compound  system  functional  remark  ferroelectric switching barrier [meV per formula unit]  energy of the polarization-reversed state with respect to the starting state, for a fixed dopant arrangement [meV per formula unit]  switched charge density along c divided by two (P$_{s}$) [μC/cm²]
cerium-doped ZrO$_{2}$ in the polar Pca2_1 phase, Ce on 3.12% of cation sites  unstressed, a single quasi-random Zr$_{31}$CeO$_{64}$ supercell, uniform P reversal in which polar and spacer layers trade places  r²SCAN+rVV10  not checked against measurements  36.8  -0.1  52.4